Simulation summary

HfPbS3Te [P3m1, #156]; rev-vdW-DF2; electronic density of states near the Fermi level (within about 0.2 eV): 0.391 states/eV per atom
B4Nb3 [Immm, #71]; r²SCAN; electronic density of states near the Fermi level (within about 0.2 eV): 0.284 states/eV per atom
Al3Au4 [I4/mmm, #139], sheared by +5.4% between the [110] and [001] axes; r2SCAN+D4; electronic density of states near the Fermi level (within about 0.2 eV): 0.148 states/eV per atom
Hf2N5Nb2V [P3m1, #156]; HISS; electronic density of states near the Fermi level (within about 0.2 eV): 0.278 states/eV per atom
Cu2Pt3 [R-3m, #166], P = 8 GPa; GGA-PBEsol; electronic density of states near the Fermi level (within about 0.2 eV): 0.803 states/eV per atom
In5N2P2As [R3m]; GGA-PBEsol; electronic density of states near the Fermi level (within about 0.2 eV): 0.079 states/eV per atom
AgLi [Fd-3m, #227]; WC; electronic density of states near the Fermi level (within about 0.2 eV): 0.334 states/eV per atom
CaZrIr2 [P4/mmm], -4.5% biaxial strain in the (001) plane, other dimensions held; GGA-PBEsol; electronic density of states near the Fermi level (within about 0.2 eV): 0.330 states/eV per atom; energy relative to the unstrained structure: 82.23 meV atom⁻¹; ⟨σ∥⟩ (tension positive): -17.30 GPa